Simulation summary

Crystal, Space group, Theory, Conduction-band effective mass [m_e]
triclinic CaCo₂Mn₄O₁₂, "P1, No. 1", r2SCAN+U+rVV10, 2.20
monoclinic Bi₂CoTiO₆, "Pm, No. 6", r2SCAN+U, 0.40